DFT results

Compound, Symmetry, Case, Functional, Remark, Result
4H-SiC, P63mc, "S on C's site next to interstitial N, 4H polytype, charge +1, on the C site with 4 Si at 1.88 to 1.90 Å, atom: N with 1 C at 1.43 Å and 2 Si at 1.64 to 1.90 Å, part of the defect", r²SCAN ΔSCF, such values missed their lab check, N 1s XPS chemical shift vs. N on the C site (q = +1) -2.19 eV; initial-state N 1s binding-energy shift with respect to the N_C defect with charge +1 -2.29 eV; N 1s XPS shift due to final-state effects (referenced to nitrogen substituting for carbon in the +1 charge state) 0.10 eV
bare Ir(111) surface, -, "N atom (bonded to C and W) of intact adsorbed W(NtBu)2(NMe2)2, adsorbate coverage of 0.63 per nm²", RPBE ΔSCF on r²SCAN+rVV10 geometries, "not checked against measurements; a charge-transfer final state, so the main line may lie higher", "core-level N 1s binding-energy shift (relative to N bonded to C and W in gaseous W(NtBu)2(NMe2)2, after adding the adsorbate-free surface's work function) 0.05 eV"
bare Al(111) surface, -, "N atom (in C6H18N3Sn; bonded to 2 C and Sn) of reacted Sn(NMe2)4 (split into C6H18N3Sn (on Al) and C2H6N (on Al)), adsorbate coverage of 0.91 per nm²", PBEsol ΔSCF on r²SCAN+rVV10 geometries, "not checked against measurements; other products may be lower; the hole is probably overscreened in this small cell; a charge-transfer final state, so the main line may lie higher", vacuum-referenced N 1s binding-energy shift (using the adsorbate-free surface work function) relative to N bonded to 2 C and Sn in gaseous Sn(NMe2)4 -1.53 eV
cubic Y₂O₃, Ia-3, "complex of substitutional N on the O site and substitutional Al on the Y site, charge +3, on the Y site with 6 O at 2.25 to 2.33 Å, atom: N with 2 O at 1.48 to 1.51 Å, 1 Al at 1.91 Å and 2 Y at 2.65 to 2.88 Å, part of the defect", r²SCAN ΔSCF, such values missed their lab check, N 1s XPS chemical shift vs. N on the O site (q = -1) 7.55 eV; initial-state N 1s binding-energy shift with respect to the N_O defect with charge -1 6.67 eV; N 1s XPS shift due to final-state effects (referenced to nitrogen substituting for oxygen in the -1 charge state) 0.88 eV
hydroxylated (-111) surface of monoclinic HfO₂ with 2.3 terminal and 2.3 bridging OH groups per nm², -, "N atom (in C8H20N2OTa; bonded to C and Ta, and to Hf of the surface) of the adsorbed product of the step O-Ta(NtBu)(NEt2)2* + H2O → O-Ta(NtBu)(NEt2)(OH)* + HNEt2 (earlier: Ta(NtBu)(NEt2)3 binds at O-H and loses NEt2 as HNEt2), adsorbate coverage of 0.76 per nm²", HSE06 ΔSCF on r²SCAN+rVV10 geometries, not checked against measurements; the product may have lower forms, core-level N 1s binding-energy shift (relative to N bonded to C and Ta in gaseous Ta(NtBu)(NEt2)3) -0.03 eV
"Si₃N₄(0001) (β phase, NH₂: 6.0 nm⁻², NH: 6.0 nm⁻²)", -, "N atom (in H5N2Si; bonded to H, N and Si; accepting an H bond from N) of the adsorbed product of the step N-SiH2Cl* + N2H4 → N-SiH2(NHNH2)* + HCl (earlier: SiH2Cl2 binds at N-H and loses Cl as HCl), adsorbate coverage of 0.67 per nm²", r²SCAN ΔSCF on r²SCAN+rVV10 geometries, not checked against measurements; the product may have lower forms, N 1s core-level shift with respect to N bound to 2 H and another N in gaseous N₂H₄ -2.45 eV; initial-state N 1s binding energy shift with respect to N bound to 2 H and another N in gaseous N₂H₄ -0.53 eV; core-hole screening contribution to the N 1s binding energy shift with respect to N bound to 2 H and another N in gaseous N₂H₄ -1.92 eV
monoclinic ZrO₂, -, "complex of substitutional Ta on the Zr site and substitutional N on the O site, charge 0, on the O site with 4 Zr at 2.15 to 2.27 Å, atom: N with 1 Ta at 1.98 Å, 3 Zr at 2.18 to 2.29 Å and 1 O at 2.57 Å, part of the defect", PBEsol ΔSCF on r²SCAN geometries, such values missed their lab check, N 1s XPS chemical shift vs. N on the O site (q = -1) 0.50 eV
bare Ta(110) surface, -, "N atom (bonded to 2 H and C, and to Ta of the surface) of intact adsorbed aniline, adsorbate coverage of 0.81 per nm²", PBEsol ΔSCF on r²SCAN+rVV10 geometries, not checked against measurements, "core-level N 1s binding-energy shift (relative to N bonded to 2 H and C in gaseous aniline, after adding the adsorbate-free surface's work function) 0.35 eV"
amorphous Al₂O₃ with a surface OH density of 7.2 nm⁻², -, "N atom (in C12H33HfN4; bonded to 2 C and Hf; one of 3 alike) of reacted Hf(NEtMe)4 (turned into C12H33HfN4 (with H from the slab, on O)), adsorbate coverage of 0.45 per nm²", r²SCAN ΔSCF on r²SCAN+rVV10 geometries, "not checked against measurements; one small patch, and a learned potential made the glass; the surface is metastable, as it has a lower form; other products may be lower", XPS chemical shift of N 1s referenced to N bonded to 2 C and one Hf in TEMAHf vapor 0.11 eV
h-BN, P6₃/mmc, "complex of a N-on-B antisite defect and substitutional Be on the B site, at the measured lattice, charge -1, atom: N with 2 B at 1.40 Å and 1 Be at 1.54 Å, 1.5 Å from the defect", HSE06 ΔSCF on r²SCAN geometries, such values missed their lab check, N 1s BE shift vs. pristine crystal -2.48 eV
bare Mo(110) surface, -, "N atom (bonded to 2 C and Si, and to Mo of the surface) of intact adsorbed SiH2(NMe2)2, adsorbate coverage of 0.89 per nm²", r²SCAN ΔSCF on r²SCAN+rVV10 geometries, not checked against measurements, "core-level N 1s binding-energy shift (relative to N bonded to 2 C and Si in gaseous SiH2(NMe2)2, after adding the adsorbate-free surface's work function) -0.49 eV; initial-state part of the N 1s shift (relative to N bonded to 2 C and Si in gaseous SiH2(NMe2)2, after adding the adsorbate-free surface's work function) 2.10 eV; final-state (screening) part of the N 1s shift (relative to N bonded to 2 C and Si in gaseous SiH2(NMe2)2, after adding the adsorbate-free surface's work function) -2.59 eV"
2H-AlN, -, "complex of substitutional Hf on the Al site and substitutional Ga on the Al site, charge +1, atom: N with 2 Al at 1.90 Å, 1 Ga at 1.97 Å and 1 Hf at 2.04 Å, 2.0 Å from the defect", HSE06 ΔSCF on r²SCAN geometries, such values missed their lab check, N 1s BE shift vs. pristine crystal 0.79 eV
bare Cu(100) surface, -, "N atom (in C2H6N; bonded to 2 C, and to 2 Cu of the surface) of reacted Sn(NMe2)4 (split into C6H18N3Sn (on Cu) and C2H6N (on Cu)), adsorbate coverage of 0.99 per nm²", r²SCAN ΔSCF on r²SCAN+rVV10 geometries, not checked against measurements; other products may be lower, "vacuum-referenced N 1s binding-energy shift (using the adsorbate-free surface work function) relative to N bonded to 2 C and Sn in gaseous Sn(NMe2)4 -1.13 eV; N 1s initial-state CLS (vs. N bonded to 2 C and Sn in gas-phase TDMASn, adsorbate-free surface work function added) 1.35 eV; final-state (screening) part of the N 1s shift (relative to N bonded to 2 C and Sn in gaseous Sn(NMe2)4, after adding the adsorbate-free surface's work function) -2.48 eV"
SiO2 on the polar faces of Al0.25Ga0.75N, -, N atom (bonded to 1 Al at 1.80 Å and 3 Ga at 1.90 to 1.96 Å; 1.9 Å from the defect's centre; 1.6 Å into the Al0.25Ga0.75N from the interface at the metal face (0001) of Al0.25Ga0.75N) at a Ga dangling bond (backed by three N) (charge +1; 0.7 Å into the Al0.25Ga0.75N from the interface at the metal face (0001) of Al0.25Ga0.75N) in a stack, r²SCAN ΔSCF on HSE06 geometries, atoms' shifts narrowly missed their lab check; one small model of the interface, defect-induced shift in the N 1s binding energy of the same atom 0.51 eV
α-cristobalite SiO₂(101) surface with 4.9 single silanol groups per nm², -, "N atom (in a molecule with no bond to the surface; bonded to 2 C and W; accepting an H bond from O; one of 2 alike) of intact adsorbed W(NtBu)2(NMe2)2, adsorbate coverage of 0.61 per nm²", PBEsol ΔSCF on r²SCAN+rVV10 geometries, not checked against measurements, core-level N 1s binding-energy shift relative to N bonded to 2 C and W in gaseous W(NtBu)2(NMe2)2 0.55 eV
bare Rh(111) surface, -, "N atom (in C8H24N4Ta; bonded to 2 C and Ta; N-C 1.44 to 1.46 Å, N-Ta 2.04 Å) of reacted Ta(NMe2)5 (split into C8H24N4Ta (on Rh) and C2H6N (on Rh)), adsorbate coverage of 1.01 per nm²", PBEsol ΔSCF on r²SCAN+rVV10 geometries, not checked against measurements; other products may be lower, "core-level N 1s binding-energy shift (relative to N bonded to 2 C and Ta in gaseous Ta(NMe2)5, a mean over 5 such atoms, after adding the adsorbate-free surface's work function) 0.31 eV"
slab of Al₀.₂₅Ga₀.₇₅N with Si₃N₄-covered polar faces, -, N atom (bonded to 2 Si at 1.73 to 1.74 Å and 1 Ga at 1.88 Å; 0.0 Å from the defect's centre; 1.1 Å into the amorphous Si3N4 from the interface at the metal face (0001) of Al0.25Ga0.75N) at an N dangling bond (backed by two Si and one Ga) (charge -1; 1.1 Å into the amorphous Si3N4 from the interface at the metal face (0001) of Al0.25Ga0.75N) in a stack, PBEsol ΔSCF on HSE06 geometries, atoms' shifts narrowly missed their lab check; one small model of the interface, "defect-induced shift in the N 1s binding energy of the same atom -2.13 eV; N 1s core-level shift in the initial-state approximation, with respect to the same atom in the absence of the defect -1.91 eV; final-state contribution to the N 1s core-level shift relative to the same atom without the defect -0.22 eV"
clean C54-TiSi₂(001) slab, -, "N atom (bonded to 2 Si and 2 Ti of the surface) of reacted Co(CO)3(NO) (split into C3CoO3 (on Si and Ti), N (on Si and Ti) and O (on Si and Ti)), adsorbate coverage of 0.64 per nm²", r²SCAN ΔSCF on r²SCAN+rVV10 geometries, "not checked against measurements; the thin slab distorts; the surface is metastable, as it has a lower form; other products may be lower", "N 1s CLS with the bare substrate's work function added, vs. gaseous Co(CO)₃(NO) (N site bonded to O and Co) -7.93 eV; initial-state part of the N 1s shift (relative to N bonded to O and Co in gaseous Co(CO)3(NO), after adding the adsorbate-free surface's work function) -5.39 eV; final-state (screening) part of the N 1s shift (relative to N bonded to O and Co in gaseous Co(CO)3(NO), after adding the adsorbate-free surface's work function) -2.54 eV"
N-incorporated GeO₂ on Ge(001), -, N atom (bonded to 3 Ge at 1.82 to 1.88 Å; 3.7 Å from the defect's centre; 0.9 Å into the amorphous GeO2 from the interface) at a Ge dangling bond (backed by three Ge) (charge 0; spin moment 1 μB; 0.9 Å into the Ge from the interface) in a stack, HSE06 ΔSCF, atoms' shifts narrowly missed their lab check; one small model of the interface; the mean of any spin-split line, defect-induced shift in the N 1s binding energy of the same atom -0.04 eV
SiO₂ with an underlying Si₃N₄ layer, -, N atom (bonded to 2 Si at 1.63 Å with an angle of 121°; 3.8 Å from the defect's centre; 3.4 Å into the amorphous Si3N4 from the interface) at a Si dangling bond (backed by three N) with B in place of the Si (charge -2; 6.6 Å into the amorphous Si3N4 from the interface) in a stack, PBEsol ΔSCF on HSE06 geometries, atoms' shifts narrowly missed their lab check; one small model of the interface; its carriers may lie in a trap of the stack's own, "defect-induced shift in the N 1s binding energy of the same atom -2.92 eV; N 1s core-level shift in the initial-state approximation, with respect to the same atom in the absence of the defect -2.75 eV; final-state contribution to the N 1s core-level shift relative to the same atom without the defect -0.17 eV"
TiN(001)/a-ZrO₂/TiN(001) (+5.2 O/nm²), -, N atom (bonded to 6 Ti at 2.12 to 2.27 Å; 2.9 Å from the defect's centre; 2.2 Å into the electrode from the electrode's outer plane) at O on N's site (in the electrode's outer plane) in a stack, r²SCAN ΔSCF, atoms' shifts narrowly missed their lab check; one small model of the interface, defect-induced shift in the N 1s binding energy of the same atom 0.07 eV
clean Ge(100)-p(2×2) surface with asymmetric dimers, -, "N atom (bonded to 3 C, and to Ge of the surface) of intact adsorbed NMe3, adsorbate coverage of 0.78 per nm²", PBEsol ΔSCF on r²SCAN+rVV10 geometries, not checked against measurements, core-level N 1s binding-energy shift (relative to N bonded to 3 C in gaseous NMe3) 0.76 eV
bare Ni(111) surface, -, "N atom (in C2H6N; bonded to 2 C, and to 2 Ni of the surface) of the adsorbed product of the step Ti(NMe2)4 → Ti(NMe2)3* + NMe2*, adsorbate coverage of 1.20 per nm²", r²SCAN ΔSCF on r²SCAN+rVV10 geometries, not checked against measurements; the product may have lower forms, "N 1s binding energy shift with respect to N bound to 2 C and one Ti in gas-phase TDMAT (work function of the adsorbate-free surface added) 0.19 eV; initial-state part of the N 1s shift (relative to N bonded to 2 C and Ti in gaseous Ti(NMe2)4, after adding the adsorbate-free surface's work function) 2.59 eV; final-state (screening) part of the N 1s shift (relative to N bonded to 2 C and Ti in gaseous Ti(NMe2)4, after adding the adsorbate-free surface's work function) -2.40 eV"
GaN(0001)–Al₂O₃ interface structure, -, N atom (bonded to 1 H at 1.01 Å and 3 Ga at 1.94 to 2.02 Å; bonded to the added H; 1.5 Å into the GaN from the interface at the Ga face (0001) of GaN) at interstitial H (charge +1; 1.3 Å into the GaN from the interface at the Ga face (0001) of GaN) in a stack, PBEsol ΔSCF on HSE06 geometries, atoms' shifts narrowly missed their lab check; one small model of the interface; the glass has partly ordered, "shift in the nitrogen 1s core-electron binding energy from its mean inside the pristine GaN 1.18 eV; initial-state term of the N 1s XPS chemical shift, measured from the mean peak position within the GaN layer of the defect-free model 0.77 eV; contribution of final-state effects to the nitrogen 1s XPS peak shift from the mean position inside the GaN without the defect 0.41 eV"
slab of GaN with SiO₂-covered polar faces, -, N atom (bonded to 1 Si at 1.77 Å and 3 Ga at 1.94 to 2.00 Å; bonded to the added Si; 1.5 Å into the GaN from the interface at the Ga face (0001) of GaN) at a Ga dangling bond (backed by three N) with Si in place of the Ga (charge +1; spin moment 1 μB; 0.8 Å into the GaN from the interface at the Ga face (0001) of GaN) in a stack, PBEsol ΔSCF on HSE06 geometries, atoms' shifts narrowly missed their lab check; one small model of the interface; the mean of any spin-split line, shift in the nitrogen 1s core-electron binding energy from its mean inside the pristine GaN 0.60 eV
bare W(110) surface, -, "N atom (bonded to 2 H and C, and to W of the surface) of intact adsorbed BuNH2, adsorbate coverage of 0.88 per nm²", RPBE ΔSCF on r²SCAN+rVV10 geometries, not checked against measurements, "core-level N 1s binding-energy shift (relative to N bonded to 2 H and C in gaseous BuNH2, after adding the adsorbate-free surface's work function) -0.01 eV"
wurtzite GaN, P63mc, "Zn on Ga's site next to interstitial Li, charge 0, atom: N with 1 Li at 1.93 Å, 3 Ga at 1.93 to 1.95 Å and 1 Zn at 2.11 Å, 1.9 Å from the defect", PBEsol ΔSCF on r²SCAN geometries, such values missed their lab check, N 1s BE shift vs. pristine crystal -0.24 eV
"bare diamond(100), with symmetric dimers (2×1)", -, "N atom (bonded to 2 C) of intact adsorbed pyridine, adsorbate coverage of 0.99 per nm²", HSE06 ΔSCF on r²SCAN+rVV10 geometries, "not checked against measurements; less sure, as electrons probably drifted into a level that the hole pulls down", N 1s core-level shift vs. N bonded to 2 C in gas-phase pyridine -0.75 eV
Al₀.₂₅Ga₀.₇₅N(0001)–Al₂O₃ interface structure, -, N atom (bonded to 2 Al at 1.90 to 1.91 Å and 2 Ga at 1.95 to 1.97 Å; 3.2 Å from the defect's centre; 4.1 Å into the Al0.25Ga0.75N from the interface at the Ga face (0001) of Al0.25Ga0.75N) at an N vacancy (charge +1; 4.0 Å into the Al0.25Ga0.75N from the interface at the Ga face (0001) of Al0.25Ga0.75N) in a stack, HSE06 ΔSCF, atoms' shifts narrowly missed their lab check; one small model of the interface; the glass has partly ordered, defect-induced shift in the N 1s binding energy of the same atom 0.35 eV
hydroxylated (0001) surface of wurtzite ZnO with 5.6 bridging OH groups per nm², -, "N atom (bonded to 2 C and Hf, and to Zn of the surface; one of 2 alike) of intact adsorbed Hf(NMe2)4, adsorbate coverage of 0.92 per nm²", PBEsol ΔSCF on r²SCAN+rVV10 geometries, not checked against measurements; the slab has an unscreened polarization field; a bond of the surface opens, ΔEB(N 1s) vs. N bonded to 2 C and 1 Hf in Hf(NMe2)4(g) -1.68 eV
Al2SiO5 on GaN(0001), -, N atom (bonded to 1 Ge at 1.92 Å and 3 Ga at 1.96 to 2.02 Å; bonded to the added Ge; 1.5 Å into the GaN from the interface at the Ga face (0001) of GaN) at a Ga dangling bond (backed by three N) with Ge in place of the Ga (charge +1; spin moment 1 μB; 0.9 Å into the GaN from the interface at the Ga face (0001) of GaN) in a stack, HSE06 ΔSCF, atoms' shifts narrowly missed their lab check; one small model of the interface; the mean of any spin-split line, shift in the nitrogen 1s core-electron binding energy from its mean inside the pristine GaN 1.06 eV
Si3N4 on the polar faces of GaN, -, N atom (bonded to 2 H at 1.01 Å and 1 Si at 1.70 Å; bonded to the added H; 1.6 Å into the amorphous Si3N4 from the interface at the N face (000-1) of GaN) at interstitial H (charge +1; 1.9 Å into the amorphous Si3N4 from the interface at the N face (000-1) of GaN) in a stack, HSE06 ΔSCF, atoms' shifts narrowly missed their lab check; one small model of the interface, defect-induced shift in the N 1s binding energy of the same atom 0.56 eV